Computed values

HSE06 (relaxed in HSE06) + transition-state theory with r2SCAN prefactors gives V_O defect in amorphous InGaZnO4 (simulation cell of 168 atoms, sample ID 5) (remark: a learned potential made the glass; not checked against measurements; corrected for the glass's own relaxation) a log10 of the defect's diffusivity in cm²/s (at 100 °C, Fermi level at the conduction band minimum, with trapping at charge 0) of -17.6, a log10 of the defect's diffusivity in cm²/s (at 200 °C, Fermi level at the conduction band minimum, with trapping at charge 0) of -14.2, a log10 of the defect's diffusivity in cm²/s (at 300 °C, Fermi level at the conduction band minimum, with trapping at charge 0) of -12.0 and a log10 of the defect's diffusivity in cm²/s (at 400 °C, Fermi level at the conduction band minimum, with trapping at charge 0) of -10.5.